Calculated properties

At the PBEsol+DMFT at 600 K with a fixed double counting level, Fe4GeP3 (space group Pm, monoclinic) (double counting: fixed, bands: pbesol, kelvin: 600) shows a magnetic ions' share of the states at the poorer edge of the gap by DMFT, taken as 0 if there is no gap or a wide band sets it of 0.00 %.

At the DFT-r2SCAN level, KCo2Te2 (space group Cmmm) shows a calculated band gap of 0.5 eV.

According to classical Monte Carlo in a field (on HSE06's couplings and r2SCAN+U's moments), pyrochlore V2Y2O7 has a peak entropy change in 5 T per volume of 35 mJ/(cm³ K) and a peak entropy change in 5 T of 6.6 J/(kg K).

According to DFT-r2SCAN, Mn7Al19 (space group P-3m1) has a shear modulus of 71 GPa and a Young's modulus of 172 GPa.

At the DFT-r2SCAN level, K5BaNb6O18 (space group Immm) shows a shear modulus of 121 GPa and a Young's modulus of 300 GPa.

According to DFT-r2SCAN, RuFe3Ba2Ge4 (space group C2, monoclinic) has a density of 6.44 g/cm³, an energy above competing phases of 183 meV/atom, a cohesive energy of 4.23 eV/atom and a states at Fermi level of 0.56 per eV per atom.

According to DFT-r2SCAN, CuYBaO3 (space group Pnma, orthorhombic) has a formation energy of -2.7 eV per atom.

According to r2SCAN+rVV10, CuAg3TeS(100) (space group I41md, tetragonal) has an ionization potential of 5.3 eV.

According to DFT-r2SCAN, RuBa2O6 (space group Imm2, orthorhombic) (remark: the magnetic order is undecided) has a net magnetic moment of 0.2 μB per atom.

At the r2SCAN+U level, BaYNiO4 (space group P21/c) shows a formation energy of -2.5 eV per atom.

At the DFT-r2SCAN level, La2MnIrN4 (space group I41/a) shows a density of 8.35 g/cm³, an energy above competing phases of 32 meV/atom, a cohesive energy of 5.65 eV/atom and a states at Fermi level of 0.09 per eV per atom.

At the DFT-r2SCAN level, Heusler AlTiFe2(210) shows a work function of 4.0 eV.

According to DFT-r2SCAN, Y6O10 (space group C2/m, monoclinic) has a density of 5.43 g/cm³ and a cohesive energy of 6.91 eV/atom.

At the DFT-r2SCAN level, Mg2ScCr3O6(CO3)2 (space group P1) shows a volume of 10 Å³ per atom.

At the DFT-r2SCAN level, CoZn (space group P4/mmm) shows a density of 8.55 g/cm³, an energy above competing phases of 63 meV/atom, a cohesive energy of 3.09 eV/atom and a states at Fermi level of 0.35 per eV per atom.

At the DFT-r2SCAN level, Be3B6C2 (space group R-3c, rhombohedral) shows a calculated band gap of 0.0 eV.

At the DFT-r2SCAN level, Ga2N (space group P21, monoclinic) shows a formation energy of -0.4 eV per atom.

At the DFT-r2SCAN level, Co5Ni3 (space group Pm-3m) shows a bulk modulus of 215 GPa.

According to diffusion Monte Carlo on cohesion (with LDA's fixed nodes, against r2SCAN), β-Si3N4 has a correction by diffusion Monte Carlo to the cohesive energy of 0.06 eV per atom.

According to DFT-r2SCAN, Mn3BaS4 (space group Cmc21, orthorhombic) has a density of 3.82 g/cm³, an energy above competing phases of 43 meV/atom and a cohesive energy of 4.37 eV/atom.

At the DFT-r2SCAN level, thortveitite-type In2Si2O7 shows an electronic permittivity by r2SCAN of 3.22.

According to r2SCAN+rVV10, SnO (space group Pmn21) has a shear modulus of 15 GPa and a Young's modulus of 37 GPa.

According to DFT-r2SCAN, PtSi2 (space group Fm-3m, cubic) (no spin) has a density of 8.71 g/cm³, a cohesive energy of 5.43 eV/atom and a states at Fermi level of 0.246 per eV per atom.

At the DFT-r2SCAN level, IrYO4 (space group Pc, monoclinic) shows a net magnetic moment of 0.0 μB per atom.

According to DFT-r2SCAN, PbHgSr (space group P63mc, hexagonal) has a volume of 30 Å³ per atom.

At the DFT-r2SCAN level, WHfO4 (space group Pmn21, orthorhombic) shows a volume of 12 Å³ per atom.

According to r2SCAN+rVV10, InLaSe3 (space group Pnma, orthorhombic) has a calculated band gap of 1.3 eV.

At the r2SCAN+rVV10 level, ScPdZnF7 (space group P-1, triclinic) shows a density of 4.60 g/cm³, an energy above competing phases of 32 meV/atom and a cohesive energy of 4.55 eV/atom.

At the DFT-r2SCAN level, Sn6Ge (space group R-3, rhombohedral) shows a volume of 33 Å³ per atom.

According to DFT-HSE06, W8Cu10O29 (space group C2/m, monoclinic) has a calculated least direct gap of 1.01 eV, a calculated band gap with spin-orbit coupling of 0.84 eV, a density of 6.70 g/cm³ and an energy above competing phases of 13 meV/atom.

According to PET-OMat, Al2Be3Rh4Co2 (space group I4/mmm, tetragonal) (temperature: 1600) has a difference between the largest and the smallest expansion along the cell's axes, from 300 K to 1600 K, in dynamics under a universal potential of 3.4 10⁻⁶/K.

At the r2SCAN+rVV10 level, In2Se3 (space group P-3m1) shows a formation energy of -0.7 eV per atom. In the lab, In2Se3 (phase not stated) shows a formation enthalpy of -345.6 kJ/mol (298 K).